DFT results

nickel monosilicide (NiSi) (space group Pnma), Si-site Ga | PBEsol (remark: not checked against measurements) | E_f − E_f,min for Ga sites, Ni-rich limit bounded by zero native defect formation energy 0.00 eV | E_f − E_f,min for Ga sites, Si-rich limit bounded by zero native defect formation energy 0.34 eV | defect formation energy relative to the lowest-energy Ga site, with chemical potentials halfway between their extremes 0.00 eV
nickel monoaluminide (NiAl) (space group Pm-3m), Al-site Ga | RPBE (remark: not checked against measurements) | E_f − E_f,min for Ga sites, Ni-rich limit bounded by zero native defect formation energy 0.00 eV | E_f − E_f,min for Ga sites, Al-rich limit bounded by zero native defect formation energy 0.00 eV | defect formation energy relative to the lowest-energy Ga site, with chemical potentials halfway between their extremes 0.00 eV